RPBE//r²SCAN+rVV10 predicts that the reaction Hf* + 4 F* + 3 Si(CH3)3(OCH3)(g) → Hf vacancy + HfF(OCH3)3(g) + 3 SiF(CH3)3(g) at a top Hf atom (originally bonded to 6 F; already out on the surface, 6.3 Å from its lattice site) on fluorinated (-111) facet of m-HfO₂ carrying 18.3 F per square nanometre (rebuilt surface structure, A_cell = 1.31 nm²) (remark: r2SCAN+rVV10 missed its lab check on which materials etch; the surface has many rebuilt forms, and lower ones may exist; the surface is metastable, as it has a lower form) has an overall reaction energy, normalised to the number of atoms removed of 0.53 eV.